Compound  Space group  System  Theory  Remark  Result
thermal ALD of WSi2 on Si-terminated tetragonal WSi2(112) from WF6, then Si3H8  -  doses: 10 Pa for 2 s then 100 Pa for 10 s, with 5 s purges  a mean-field microkinetic model on r²SCAN+rVV10//rev-vdW-DF2 (worse than guessing on published processes)  this model missed its lab check; some by-products' volatility is assumed; saturation is unsure, as dense layers rebuild the surface; self-limited growth; the amount may depend on the film's assumed reach  net GPC (Si, 400 °C) 32 atoms/nm²; net GPC (W, 400 °C) 16 atoms/nm²
otherwise H-covered Si(001)-2×1 with rebonded SB steps  -  reaction SiH2I2(g) → SiH2I* + I* (dissociative adsorption) at two neighbouring rebonded atoms at a step's foot (bare Si and bare Si), 4.73 nm² cell  RPBE//r²SCAN+rVV10  r2SCAN+rVV10 missed its lab check on barriers  transition-state energy relative to the adsorbed state 0.21 eV; ETS relative to separated reactants 0.16 eV; reverse reaction barrier 2.06 eV
Mo3Al  Pm-3n  Mo on Al's site paired with one Al vacancy  PBEsol  not checked against measurements  binding energy Eb for Al vacancy and Mo on Al's site (isolated defects minus complex) 0.02 eV
SnO₂ (P42/mnm) with a substitutional antimony concentration of 1.1×10²¹ cm⁻³ (4.17% of the tin positions)  -  non-SOC calculation, ordered array of neutral impurities, host at its undoped r2SCAN lattice constants  HSE06 on r²SCAN geometries  not checked against measurements  number of conduction-band electrons per donor 1; computed host bandgap before doping 2.828 eV
amorphous In-Ga-Zn-O (In:Ga:Zn = 1:1:2)  -  O atom (bonded to 1 In, 1 Ga and 2 Zn; 3.96 Å from the defect) at interstitial H (charge -1; as H on metal; nearest metals Ga at 1.7 Å, In at 1.9 Å, Zn at 2.7 Å, In at 3.1 Å and Zn at 3.2 Å)  HSE06 on r²SCAN geometries  such values missed their lab check; a learned potential made the glass; usually not the lowest form at this charge  ¹⁷O C_Q -2.72 MHz
substrate-free TiO₂ film (tetragonal rutile, P42/mnm) with (110) orientation and 4 layers of cations  -  2×1 cell, with 1 × (O replaced by 2 F) on each face per 38 Å² cell  one-shot HSE06 on r²SCAN+rVV10 orbitals and geometries  not checked against measurements; these methods wrongly put other TiO2 phases below rutile  energy relative to the bulk rutile (P42/mnm) phase and free HF and H2O at 0 K -27.1 meV per cation
CH3CH(CH3)OH adsorbed on Cu(111)  -  -  optB88-vdW//rev-vdW-DF2  the same calculation in rev-vdW-DF2 missed its lab check on binding energies  free energy of adsorption with harmonic vibrational contributions at 200 °C and 10 Pa 0.57 eV; free energy of adsorption with harmonic vibrational contributions at 300 °C and 10 Pa 0.81 eV; free energy of adsorption with harmonic vibrational contributions at 400 °C and 10 Pa 1.04 eV
gaseous RhOI2  -  name: diiodooxorhodium  B2GP-PLYP-D3(BJ)//ωB97X-D3(BJ)  not checked against measurements  vertical IP 8.99 eV; AIE (cation rearranges) 9.85 eV; EA_ad 3.23 eV